Formula	Symmetry	System	Functional	κ_L,a [W/(m·K)]	LTC along the b-axis [W/(m·K)]	LTC along the c-axis [W/(m·K)]
double perovskite Ca₂CoTeO₆	-	temperature: 600 K	r2SCAN+U	2.6	2.6	2.7
Rb₄LaCe₃S₈	R-3m	temperature: 300 K	r2SCAN+rVV10	4.0	4.0	2.6